Computed values

* the aqueous cleavage of the Si-Ge bond of Si(GeH3)3-GeH3 (a cluster model of SiGe) by HF with H3O⁺, 3 further explicit waters, etchant at 1 mol/L, its parts already together, direct path with no adduct: ωB97M-V/SMD//B3LYP-D4 (remark: this method missed its lab check) electronic energy of the pre-reaction complex with respect to the separated reactants -29.2 kJ mol⁻¹, ΔEel of the TS relative to the separated reactants, concerted Si-F formation, Si-Ge breaking and 3 H transfers 82.6 kJ mol⁻¹, electronic energy of the product complex relative to the isolated reactants -70.6 kJ mol⁻¹
* theta-aluminum(III) oxide, gallium-hafnium pair (GaAl–HfAl), in its lowest form at each charge: DD-r²SCAN (remark: not checked against measurements) relaxation volume ΔV_rel of the -1 charge state, Fermi energy at the valence band edge 13.3 Å^3, trace of the relaxation volume tensor for q = -1, EF at the CBM 6.0 Å^3, strain derivative of the defect formation energy, dE_f/dε, for biaxial tension in the (001) plane, q = -1, EF at the VBM -212 meV/%, strain derivative of the defect formation energy under uniaxial tension along [100], charge state -1, Fermi level at the VBM -24 meV/%
* In-Ga-Zn oxide (amorphous, 1:2:1 metal atomic ratio), O atom (neighbours Ga at 1.82 Å (which has 4 O), Ga at 1.85 Å (4 O), In at 2.30 Å (4 O); 3.62 Å from the defect) at an O vacancy (charge 0; the missing O was bonded to 1 In and 3 Ga; nearest metals Ga at 1.4 Å, In at 2.0 Å, Ga at 2.3 Å, Ga at 2.6 Å and Ga at 3.5 Å), 1 eV broadening, energy scale calibrated to ZnO's measured peak: r²SCAN with a full core hole (remark: such values missed their lab check; a learned potential made the glass) O K-edge XANES onset energy at σ = 0.25 Mb 531.88 eV, E_centroid (O K-edge XAS, 528–548 eV) 538.64 eV, energy of the 1st of 3 peaks in the oxygen K-edge X-ray absorption spectrum 533.2 eV, E_peak (O K-edge XAS, 2nd of 3 peaks) 536.4 eV, hν at O K-edge XAS peak 3 of 3 539.4 eV
* TiN (titanium(III) nitride) (Fm-3m), Os impurity, rich limits set by the pure elements or spontaneous vacancies, ignoring other compounds: r2SCAN meta-GGA (remark: this method missed its lab check) equilibrium activation energy for diffusion by the Ti vacancy mechanism, relative to its most stable site (Ti-rich limit) 5.49 eV, activation energy for N-vacancy-mediated diffusion at equilibrium under Ti-rich conditions, referenced to the most stable site 4.02 eV, activation energy for Ti-vacancy-mediated diffusion at equilibrium under N-rich conditions, referenced to the most stable site 3.28 eV, equilibrium activation energy for diffusion by the N vacancy mechanism, relative to its most stable site (N-rich limit) 10.66 eV
* bare Al(111), F atom (bonded to Al of the surface; one of 2 alike) of reacted MoF6 (split into F4Mo (on Al) and 2 × F (on Al)), coverage 0.91 per nm²: PBEsol ΔSCF on r²SCAN+rVV10 geometries (remark: not checked against measurements; other products may be lower) F 1s binding energy shift relative to F bonded to Mo in gas-phase MoF6 (work function of the adsorbate-free surface added) -5.22 eV
* reaction NiCp2* + H* → Ni(Cp)* + CpH* on Ni(111): RPBE//rev-vdW-DF2 (remark: the path may rise further; only an estimate, as no saddle converged) ΔE‡ from the separately adsorbed reactants 0.90 eV
* hydroxylated anatase TiO2(001) at a terminal OH coverage of 4.7 nm⁻², surface O atom (bonded to 3 Ti, and to Hf of the adsorbate; 1.8 Å below the adsorbate-free surface's top heavy atom; one of 2 alike) beside intact adsorbed HfBr4, coverage 0.78 per nm²: r²SCAN on r²SCAN+rVV10 geometries (remark: the real surface's full reconstruction is left out) ground-state partial charge on O from Bader analysis -1.27 e, O Bader charge (core-hole state, incl. hole charge) -0.81 e, spread of the O 1s initial-state shifts across like atoms (highest minus lowest) 0.07 eV
* 4H-carborundum, carbon-carbon pair (CSi–CSi), 4H polytype, charge +1, spin 1/2, on the quasi-cubic site of Si and the quasi-cubic site of Si, about C1 symmetry, nucleus: Si with 4 C at 1.86 to 1.91 Å, 1.91 Å from the atom with the most spin: r²SCAN on HSE06 geometries ∫(ρ↑ − ρ↓) dV over the atom's Voronoi cell 0.010 electrons